{"compound": "triclinic WO₃(010)", "space_group": "P1̄, No. 2", "method": "DFT (r2SCAN)", "surface energy [J/m2]": 0.65}
{"compound": "GeS2", "space_group": "Cc", "method": "DD-r²SCANH with spin-orbit coupling", "excess of the least direct gap over the band gap by DD-r2SCANH [eV]": 0.00}
{"compound": "MgFeAlSbTe₃", "space_group": "Pc, No. 7", "method": "DFT (r2SCAN)", "density [g/cm³]": 4.72, "energy above competing phases [meV/atom]": 261, "cohesive energy [eV/atom]": 3.03, "states at Fermi level [per eV per atom]": 0.30}
{"compound": "barium zirconium tin oxide BaZrSnO₅", "space_group": "Cm, No. 8", "method": "DFT (r2SCAN)", "formation energy [eV/atom]": -2.87}
{"compound": "Ni₃Pd₂ intermetallic", "space_group": "R3̄m, No. 166", "method": "DFT (r2SCAN)", "volume [Å³/atom]": 12.6}
{"compound": "potassium bismuth telluride K₃BiTe₃", "space_group": "P2₁3, No. 198", "method": "r²SCAN+rVV10", "shear modulus [GPa]": 8, "Young's modulus [GPa]": 19}
{"compound": "gadolinium scandium oxide GdSc₃O₆", "space_group": "P2₁/c, No. 14", "method": "DFT (r2SCAN)", "remark": "the magnetic order is undecided", "largest atomic moment [μB]": 6.87, "magnetisation [T]": 0.66, "lead of parallel spins over the best other order [meV per magnetic atom]": 0.0}
{"compound": "MAB phase Mn2AlB2", "space_group": "Cmmm", "method": "DFT (r2SCAN)", "magnetic moment [μB/atom]": 0.00}
{"compound": "titanium tantalum nitride TiTa₃N₄", "space_group": "Pm3̄m, No. 221", "system": "(100) face", "method": "DFT (r2SCAN)", "surface energy [J/m2]": 1.25}
{"compound": "Mg₄Sb₃As₅", "space_group": "Cm, No. 8", "method": "r²SCAN+rVV10", "volume [Å³/atom]": 23.5}
{"compound": "Ni₄Ge₃Si", "space_group": "P2₁/m, No. 11", "method": "PBEsol+DMFT at 600 K with a fixed double counting", "magnetic ions' share of the states at the poorer edge of the gap by DMFT, taken as 0 if there is no gap or a wide band sets it [%]": 0.00}
{"compound": "bismuth manganese fluoride BiMnF₆", "space_group": "P1̄, No. 2", "method": "r²SCAN+U+rVV10", "formation energy [eV/atom]": -2.70}
{"compound": "TlIn3S5", "space_group": "P21/m", "method": "DFT (r2SCAN)", "bulk modulus [GPa]": 41}
{"compound": "iron boride Fe₅B₃", "space_group": "I4/mcm, No. 140", "system": "(102) face", "method": "DFT (r2SCAN)", "work function [eV]": 4.71}
{"compound": "tantalum molybdenum manganese silicide TaMoMn₃Si", "space_group": "P6₃mc, No. 186", "system": "double counting: fixed, bands: r2scan, kelvin: 600", "method": "r²SCAN+DMFT at 600 K with a fixed double counting", "magnetic ions' share of the states at the poorer edge of the gap by DMFT, taken as 0 if there is no gap or a wide band sets it [%]": 0.00}
{"compound": "Zr₆MnRu₃Ga₂O₂", "space_group": "R3̄m, No. 166", "method": "DFT (PBEsol)", "formation energy [eV/atom]": -1.19}